According to PBEsol, monoclinic VFePdNi [P2/m] has a bulk modulus of 204 GPa.

According to r2SCAN, perovskite ScVO3 has a volume of 10.2 Å³ per atom.

At the r2SCAN level, monoclinic PdNiGe2 [P21/m] (at 6 gigapascals) shows a volume of 14.2 Å³ per atom.

At the PBEsol level, trigonal InGa2Al3N6 [P3m1] shows a volume of 11.6 Å³ per atom.